DFT results

When the reaction [C2H3O2]* + HfCp(OMe)3 → OMe* + [C2H3O2]Hf(C5H5)(OMe)2 (HfCp(OMe)3 = (cyclopentadienyl)trimethoxohafnium) at a full inhibitor layer of acetic acid (bound by AcOH + OH* → C2H3O2* + H2O; 3.4 per nm²), less one molecule per cell, on amorphous SiO$_2$ surface with an OH density of 4.1 nm⁻² (lateral cell area: 1.45 nm²) is calculated with rev-vdW-DF2//r2SCAN+rVV10 (remark: not checked against measurements; one patch of a glass that a learned potential made; the slab has a lower form), the transition-state energy (relative to the separated reactants) is 0.17 eV, the activation barrier (from the adsorbed state) is 1.06 eV, the reaction energy (from the separated reactants to the adsorbed products) is -0.66 eV and the reaction energy (from the separated reactants to the separated products) is -0.35 eV.